amorphous ternary oxide containing gallium and zinc in a mole ratio of 2 to 1, Ga atom (bonded to 4 O at 1.80 to 1.93 Å), defect-free, quenched sample 7 / r2SCAN meta-GGA (remark: such values missed their lab check; a learned potential made the glass) / gallium-71 quadrupolar coupling C_Q -17.4 MHz / asymmetry ηQ of the quadrupole coupling tensor 0.54